When SrGeTeO6 [P312] is calculated with r2SCAN, the modulus of rigidity (G) is 56 GPa and the elastic modulus (E) is 144 GPa.
We ran PBE on Hf2N2Se [P-3m1] and found that its E_f is -1.60 eV/atom.
We ran PBE on NiTa2O6 [Immm] (no spin) and found that its density is 8.04 g/cm^3, its E_coh is 6.71 eV/atom and its density of states at the Fermi energy is 0.18 per eV per atom.
We ran r2SCAN+U+rVV10 on LiNiWCl6 [P2221] and found that its maximum local magnetic moment is 1.79 Bohr magnetons, its saturation magnetisation μ_0M_s is 0.00 T and its energy gain of the FM state over the most stable alternative spin configuration is -172 meV per magnetic atom.